Computed values

Q: What does PET-MAD-S 1.6 (machine-learned potential) give for W2SO5 (P4mm) (remark: doubtful: the cell and its end members may not have kept one structure)?
A: The energy of mixing from WO3 and WS3 in the P4/nmm structure is -4.769 meV/atom.